First-principles data

formula & symmetry & case & method & remark & result \\
\hline
cubic diamond (carbon) & - & bismuth-vacancy complex (v$_\text{C}$–Bi$_\text{C}$), in the lowest-energy configuration along its migration path & r2SCAN meta-GGA & depends on the cell's size; this method missed its lab check & relaxation volume (charge state -1, electron reservoir at the VBM) 14.2 Å3; V$_{rel}$ (q = -1, E$_{F}$ = CBM) 13.3 Å3 \\
hydroxylated monoclinic HfO2(001), with 7.6 bridging OH per nm² & - & C atom (bonded to 2 H, C and S) of intact adsorbed EtSH, coverage 0.95 per nm² & r²SCAN ΔSCF on r²SCAN+rVV10 geometries & not checked against measurements & C 1s CLS relative to C bonded to 2 H, C and S in gas-phase ethanethiol -0.65 eV; initial-state part of the C 1s shift (relative to C bonded to 2 H, C and S in gaseous EtSH) 0.65 eV; final-state (screening) part of the C 1s shift (relative to C bonded to 2 H, C and S in gaseous EtSH) -1.30 eV \\
RhAl (rhodium aluminide) & Pm-3m & silicon incorporated on the rhodium sublattice, element-rich limits at μ$_{i}$ = μ$_{i}$(pure element) or where a vacancy formation energy reaches zero, other compounds neglected & PBEsol on r²SCAN geometries & not checked against measurements & defect formation energy of dissolved Si, Rh-rich chemical potentials, bulk Si reference 3.37 eV; defect formation energy of dissolved Si, Al-rich chemical potentials, bulk Si reference 1.43 eV \\
Rh(100) slab with a CH$_{2}$CHCHCH$_{2}$ adsorbate layer & - & surface cell area 1.16 nm² & rev-vdW-DF2 & at best metastable in rev-vdW-DF2; a forced packing, past saturation & Φ at 4.3 adsorbates per nm² 3.95 eV; mean Bader charge per adsorbate at 4.3 per nm² -0.28 e \\
CH$_{3}$CH$_{2}$OH* → CH$_{2}$CH$_{2}$OH* + H* on Mo(110) already carrying 10.7 × 10¹⁴ CO/cm² & - & surface cell area 1.12 nm² & harmonic transition-state theory on optB88-vdW//rev-vdW-DF2 & the same calculation in rev-vdW-DF2 missed its lab check on clean surfaces' barriers; the barrier may be too high, as the path starts above the reactants' lowest state & log10 k$_{f}$(200 °C) in s⁻¹ -0.1; log10 k$_{f}$(300 °C) in s⁻¹ 2.0; log10 k$_{f}$(400 °C) in s⁻¹ 3.6; 300 °C reverse rate constant per site at unit coverages, log10(k/s⁻¹) 4.6; base-10 logarithm of the reaction probability per incident gas molecule at 300 °C, if not blocked by the layer -12.6 \\
vacancy-compensated N-doped tetragonal Hf$_{0.5}$Zr$_{0.5}$O$_{2}$ (P42/nmc), with N on 3.12% of anion sites and vacancies on 1.56% of O sites & - & epitaxially strained to the (111) plane of the polar phase at 0% biaxial strain, in its own lowest-energy orientation, single Hf$_{16}$Zr$_{16}$O$_{61}$N$_{2}$ SQS & HSE06 on r²SCAN+rVV10 geometries & the same calculation in r2SCAN+rVV10 missed its lab check & relative energy (polar Pca2_1 film = 0) 32.3 meV per formula unit \\
wurtzite AlN:Si with 6.25% cation-site substitution and 2.08% of cation sites vacant for charge compensation & - & uniform switching path through layered-hexagonal, (0001) film, ε$_{biax}$ = -1%, one quasirandom Al$_{44}$Si$_{3}$N$_{48}$ cell & HSE06 on r²SCAN+rVV10 geometries & not checked against measurements & ferroelectric switching barrier 476.9 meV per formula unit \\
Br-doped 2H-WSe$_{2}$ (P63/mmc) with 1.56% of Se sites substituted (5.0×10²⁰ cm⁻³) & - & bulk layered material, ordered neutral dopants, lattice constants fixed at pristine r2SCAN+rVV10 values, SOC neglected & LAK on r²SCAN+rVV10 geometries & the same calculation in HSE06 missed its lab check & c-axis electron conductivity mass of the pristine host under equivalent rigid-band n-type doping 0.521 m0; optical effective mass perpendicular to the c axis (undoped host, rigid bands, same electron concentration) 0.577 m0 \\
bulk solid Os$_{3}$(CO)$_{10}$ClH & - & molecular crystal, SG P-1, 2 f.u./primitive cell & rev-vdW-DF2 & this method missed its lab check on differences between like compounds & ΔZPVE (solid → vapor) -3.5 kJ/mol \\
amorphous In-Ga-Zn-O (In:Ga:Zn = 2:3:1) & - & In atom (neighbours O at 2.08, 2.12, 2.15 and 2.30 Å; H at 1.82 Å; nearest metal Ga at 3.18 Å; 1.82 Å from the defect) at an O vacancy holding two H (charge 0; as two H on metals; the missing O was bonded to 2 In and 2 Ga; nearest metals Ga at 2.2 Å, In at 2.3 Å, In at 2.4 Å, Ga at 2.5 Å and In at 3.4 Å) & LAK ΔSCF on r²SCAN geometries & not checked against measurements; a learned potential made the glass & In 3d core-level binding energy shift relative to the In average in the defect-free film -0.12 eV \\
Si diffusion along the Σ11 (113)[1-10] symmetric tilt grain boundary in fcc Cu & - & - & RPBE & the same calculation in r2SCAN missed its lab check & migration energy of the Si–vacancy pair on Cu sites along [1-10] 0.39 eV; migration energy of the Si–vacancy pair on Cu sites along [33-2] 0.70 eV; Si interstitial(cy) migration barrier along [1-10] 0.90 eV; Si interstitial(cy) migration barrier along [33-2] 1.12 eV \\
adsorbate-free InAs(110) & - & band of the symmetric C-H stretch of CH3 bonded to N (one mode per cell) at the reacting site after the step SiMe3(NMe2) → SiMe3* + NMe2*, cell area 1.6 nm² & r²SCAN+rVV10 & the product may have lower forms & average length of the bonds undergoing the stretching vibration 1.105 angstrom; k$_{∥}$ (Cartesian, interatomic, along the bond) 26.0 eV/Å² \\
amorphous In-Ga-Zn-O (In:Ga:Zn = 3:1:1) & - & O atom (bonded to 2 In and 2 Zn; 3.58 Å from the defect) at an O vacancy with one H 2.1 Å away (charge -1; as H on metal; the missing O was bonded to 1 In and 3 Zn; the metals nearest to the vacant site are Zn at 1.6 Å, Zn at 1.9 Å, In at 2.0 Å, Zn at 2.7 Å and Zn at 3.3 Å) & HSE06 on r²SCAN geometries & such values missed their lab check; a learned potential made the glass; it may ionize in a larger cell; metals trap two of the electrons, and in HSE06 such forms are almost never as stable as charge +1; the sign means little, as η is near 1 & ¹⁷O NMR quadrupolar coupling parameter C_Q -1.42 MHz \\
am-In$_{2}$O$_{3}$ & - & O atom (bonded to 4 In at 2.19 to 2.27 Å), melt-quench model no. 5, without defects & HSE06 on r²SCAN geometries & such values missed their lab check; a learned potential made the glass & ¹⁷O NMR quadrupolar coupling parameter C_Q 0.78 MHz \\
bixbyite scandium sesquioxide & - & diffusion of scandium-site yttrium via scandium vacancies, path: the lowest for long-range travel along one line, charge -3 & r2SCAN meta-GGA & a rival form or path lies close; not checked against measurements & E$_{m}$(ΔV/V$_{0}$ = -1.5%, hydrostatic strain) 2.713 eV; E$_{m}$(ΔV/V$_{0}$ = +1.5%, hydrostatic strain) 2.695 eV; lowest migration barrier over all orientations under -2% biaxial strain in the (001) plane 2.529 eV; lowest migration barrier over all orientations under +2% biaxial strain in the (001) plane 2.445 eV; E$_{m}$ under [110] uniaxial stress at -1% strain (most favourable orientation) 2.693 eV; E$_{m}$ under [110] uniaxial stress at +1% strain (most favourable orientation) 2.614 eV \\
amorphous In-Zn-O with In:Zn = 1:1 & - & O atom (bonded to 4 Zn; 3.01 Å from the defect) at interstitial H (charge -1; as H on metal; nearest metals Zn at 1.7 Å, Zn at 1.8 Å, Zn at 2.8 Å, Zn at 3.1 Å and In at 3.5 Å) & LAK on r²SCAN geometries & such values missed their lab check; a learned potential made the glass; usually not the lowest form at this charge & ¹⁷O NMR quadrupolar coupling parameter C_Q 2.35 MHz \\
gaseous MoO(N(CH3)2)(SiH3O)Cl2 & - & - & ωB97X-D3(BJ) & - & electric dipole moment 4.72 D \\
Ge–H bond of the SiGe model cluster Ge(SiH$_{3}$)$_{3}$–H oxidized by aqueous CH3C(O)OOH in the presence of HF & - & concerted oxidation pathway, 3 extra explicit waters, 1 mol L⁻¹ pre-associated etchant & PBE0-D3(BJ)/SMD//B3LYP-D4 & this method missed its lab check; the change with temperature is unreliable; B3LYP-D4 and ωB97M-V disagree, so the saddle may be misplaced; ωB97M-V's barriers for Ge and SiGe are far above those from measured etch rates & base-10 logarithm of the per-bond Eyring rate in s⁻¹ at 80 °C and a pre-associated etchant concentration of 1 mol L⁻¹ -3.0 \\
TiN (titanium(III) nitride) & Fm-3m & one excess Pt atom, kick-out configuration on an N site & r2SCAN meta-GGA & - & Bader charge on Pt -1.30 e; magnetic moment on the Pt atom 0 μ_B; relaxation volume ΔV$_{rel}$ 27.3 Å3; shortest platinum-titanium distance 2.34 angstrom; shortest platinum-nitrogen distance 2.94 angstrom \\
amorphous In-Ga-Zn-O (In:Ga:Zn = 2:1:3) & - & O atom (bonded to 4 In; 3.62 Å from the defect) at an O vacancy holding one H (charge +1; as H on metal; the missing O was bonded to 1 In and 2 Zn; nearest metals Zn at 1.8 Å, In at 2.0 Å, Zn at 2.6 Å, Zn at 3.4 Å and Zn at 3.4 Å) & r2SCAN meta-GGA & not checked against measurements; a learned potential made the glass; without the cell's charged background, about 0.2 eV higher per unit of positive charge; with the core hole its sign may differ & initial-state O 1s core-level binding energy shift relative to the O average in the defect-free film -0.19 eV; initial-state O 1s core-level shift (CLS) from the same atom's binding energy in the pristine structure 0.05 eV \\
NiSi (nickel monosilicide) & Pnma & fluorine atoms randomly occupying silicon lattice sites, Si-site fraction 24%, overall site fraction 12.0/100, no phonons, direction-averaged & r²SCAN + Kubo-Greenwood on PBEsol geometries & the lattice partly rebuilt itself on relaxing; a cell changed shape, which a film might not allow; not fully relaxed & residual resistivity ρ$_{0}$ 217 μΩ·cm; ρ$_{res}$/c (c = defect concentration) 18 μΩ cm per % of sites \\
initially unpassivated silicon (111), 2×2 adatom model with rest atoms, after adsorbing 1.3 chlorine atoms per nm² & - & removal of one surface atom as SiCl(g), 1.53 nm² surface cell & rev-vdW-DF2//r²SCAN+rVV10 & not checked against measurements; an upper bound & energy cost of removal at the easiest site found, with any ligands abstracted from the surface 5.42 eV \\
Si4O5N2 on Si(001) & - & Si atom (bonded to 1 H at 1.49 Å, 1 O at 1.63 Å and 2 Si at 2.32 to 2.36 Å; bonded to the added H; 1.1 Å into the Si from the interface) at a regular Si-Si bond with added 2 H (charge 0; 1.0 Å into the Si from the interface) in a stack & PBEsol ΔSCF on HSE06 geometries & atoms' shifts narrowly missed their lab check; one small model of the interface; a bond of the stack has broken; the frozen core made Si's shifts 12% too large in test molecules & Si 2p BE shift vs. the same atom without the defect -0.04 eV; Si 2p chemical shift due to initial-state effects, relative to the same atom in the defect-free system -0.29 eV; final-state contribution to the Si 2p core-level shift relative to the same atom without the defect 0.25 eV \\
amorphous In-Ga oxide (In:Ga = 3:1) & - & O atom (bonded to 2 In and 1 Ga; 2.24 Å from the defect) at an O vacancy holding one H (charge +1; as H on metal; the missing O was bonded to 3 In and 1 Ga; nearest metals In at 2.0 Å, In at 2.1 Å, Ga at 2.1 Å, In at 2.7 Å and Ga at 3.7 Å) & r2SCAN meta-GGA & such values missed their lab check; a learned potential made the glass & ¹⁷O NMR quadrupolar coupling parameter C_Q 6.40 MHz; EFG asymmetry parameter η 0.20 \\
ScPtGa & Pnma & averaged over orientations, single crystal with fully diffuse surfaces & RPBE + a Boltzmann size-effect model & not checked against measurements; its bulk resistivity comes from a calculation that missed its lab check & resistivity at 295 K for a film thickness of 5 nm 49.8 μΩ·cm; resistivity at 295 K for a film thickness of 10 nm 41.3 μΩ·cm; resistivity at 295 K for a film thickness of 20 nm 37.0 μΩ·cm; resistivity at 295 K for a film thickness of 50 nm 34.6 μΩ·cm \\
Al3Sc & Pm-3m & L12 structure, in compression along [100], other stresses relaxed & r2SCAN meta-GGA & - & (V − V$_{0}$)/V$_{0}$ at 11% strain in compression -4.9 %; (V − V$_{0}$)/V$_{0}$ at 11.4% strain in compression -5.0 %; (V − V$_{0}$)/V$_{0}$ at 12% strain in compression -4.7 %; (V − V$_{0}$)/V$_{0}$ at 14% strain in compression -2.3 % \\
MgZnSe$_{2}$ & P-4m2 & niobium incorporated on the zinc sublattice, alloy with an ordered atomic arrangement & HSE06 hybrid DFT & less sure for a partly filled d or f shell; the host's gap may be too narrow & (2+/1+) CTL above the VBM 0.73 eV; (2+/1+) CTL below the CBM 2.21 eV; (1+/0) CTL above the VBM 2.45 eV; (1+/0) CTL below the CBM 0.49 eV \\
GaN (space group P6_3mc) doped with 6.1×10²⁰ cm⁻³ of Pb replacing 1.39% of the Ga atoms & - & periodic impurity array (q = 0), undoped r2SCAN latt. params., site sym. 3m & r2SCAN meta-GGA & not checked against measurements & mean NN distance d$_{NN}$ of Pb 2.236 angstrom; shortest distance from Pb to an atom in its first coordination shell 2.230 angstrom; maximum nearest-neighbour distance of Pb 2.254 angstrom; Pb offset from the regular lattice position 0.02 angstrom; magnetic moment per dopant atom 0.97 μ_B; average first-shell distance around the replaced atom in the undoped lattice 1.948 angstrom \\
Cl-terminated Si$_{0.5}$Ge$_{0.5}$(100)-(2×1) with one Cl per dimer atom & - & etch step (*Si)SiCl3 → *SiCl + SiCl2(g) (SiCl2 leaving; once the site has reacted with 2 HCl), Si with initial-state bonds to Cl at 2.04, 2.04 and 2.04 Å and to Si at 2.38 Å, 2.04 Å and 2.38 Å bonds cleaving, in a 1.22 nm² cell & HSE06-D3(BJ)//r²SCAN+rVV10 & includes the strain of a crowded layer; its k-points omit Γ, so the gap may be too wide; one random arrangement of the alloy & calculated pre-reaction bandgap of the thin slab with surface states 2.07 eV; highest occupied level of the slab relative to the vacuum level before reaction -6.56 eV; E$_{LUMO}$ − E$_{vac}$ of the slab before reaction -4.49 eV; calculated electronic band gap of the thin slab in the transition structure, with surface states included 2.00 eV \\
hydrogenated a-SiC containing 42 atom % H (Si$_{40}$C$_{44}$H$_{60}$ supercell) & - & reaction Si-H + HBr → Si-Br + H2 of one molecule with one Si-H bond, for one reaction site picked to give a low-energy transition state, where H bonded to 1 Si is displaced from Si bonded to 1 H and 3 C, breaking a 1.49 Å bond & r²SCAN+rVV10 & not checked against measurements; the glass is a bond-switching model & E(pre-reaction complex) − E(empty glass) − E(free molecule) -0.01 eV \\
elementary step Mo(C$_{6}$H$_{6}$)$_{2}$* → Mo(C$_{6}$H$_{6}$)* + C$_{6}$H$_{6}$* on the Si-terminated tetragonal MoSi$_{2}$(112) slab bearing 6.1 Cl per nm² & - & surface cell area 1.65 nm² & RPBE//rev-vdW-DF2 & the surface itself rearranges; includes a transfer of charge that depends on the cell, and is probably overstated; the barrier may be too high, as the path starts above the reactants' lowest state; the layer rearranges into a higher form than its reference, and a lower one may exist; the search may have missed a lower arrangement of the layer; may include a further rebuilding of the surface; only an estimate, as no saddle converged & forward activation barrier from the adsorbed reactant 3.88 eV \\
gas-phase protolysis Ni(CH2CHCH2)Cp + H2O2 → Ni(OOH)Cp + CH3CHCH2 & - & - & PBE0-D3(BJ)//ωB97X-D3(BJ) & the same calculation in ωB97M-V missed its lab check on transition metals' reaction enthalpies & reaction enthalpy ΔH$_{r}$ (298 K) 6.0 kJ/mol \\